At the r2SCAN+rVV10 level, (benzene)(1,3-cyclohexadiene)ruthenium adsorbed on bare Cu(111) (adsorbed as the whole molecule, 1.14 per square nanometre) shows a min. d(C–Cu), adsorbate C to surface Cu of 2.72 angstrom and a largest Ru-C bond length change upon adsorption of -0.016 angstrom.